When Ga3Fe5N [I4mm] is calculated with SevenNet-0 (machine-learned potential) (remark: doubtful: the cell and its end members may not have kept one structure), the energy of mixing from Fe8N and Ga8N in the I4/mmm structure is -175.6 meV/atom.